Calculated properties

* O vacancy near the SiO2/4H-SiC(1-100) interface, layer: amorphous SiO2, distance from interface 1: 0.4 Å, bonded atoms: 2 Si: HISS (remark: one site in one model; shallow levels aren't counted; its rebonding leaves an atom further out short of a bond; involves a charge that breaks a bond of the interface's own) favoured charge state with the Fermi energy at the 4H-SiC VBM 2 e, stable charge state for E_F at the 4H-SiC conduction band minimum -1 e